Calculated properties

formula, symmetry, case, theory, remark, result
(0001) MgNiO3 surface, No. 148, film thickness 9.0 Å, r²SCAN, -, CBM depth below vacuum 6.33 eV
Ta2CS2, No. 12, -, rVV10, -, density of states N(E) averaged over approximately EF ± 0.4 eV 0.266 states/eV per atom
InAlGa2P3Sb, No. 6, -, PBEsol, -, ΔEf -0.24 eV per atom
hexagonal delafossite YCuO2, -, "substitutional tungsten impurity at the copper site (W_Cu), 1 out of 8", PBEsol, -, energy of substitution 3.63 eV
MgLaCoAl2, No. 123, "substitutional nickel impurity at the cobalt site (Ni_Co), 1 out of 8", HSE06, -, density of states N(E) averaged over approximately EF ± 0.4 eV 0.301 states/eV per atom
IrGaO4, No. 109, -, PBEsol, -, density of states N(E) averaged over approximately EF ± 0.4 eV 0.386 states/eV per atom
NaHgF3, R3c, -, PET-MAD-S 1.6 (machine-learned potential), -, ΔEf -2.15 eV per atom
(010) TaNbNi surface, No. 70, film thickness 4.2 Å, HSE06, -, calculated VBM–CBM gap 0.00 eV
CsRbBr2F2, I4mm, "(100) surface, 8.3 Å film", PBEsol, -, ionization potential 4.56 eV
(100) Pt2Ni2Cu5Al surface, No. 5, film thickness 6.3 Å, r²SCAN, -, mean nearest-neighbour distance 2.508 Å; film thickness (nucleus to nucleus) 4.333 Å; shortest interatomic distance 2.436 Å
SrCu, R-3m, "(11-20) surface, 8.5 Å film", BEEF-vdW, doubtful: it includes the strain energy of another functional's geometry, E_surf 0.58 J/m^2
YScCSe, P63mc, -, HSE12, -, density of states N(E) averaged over approximately EF ± 0.4 eV 0.010 states/eV per atom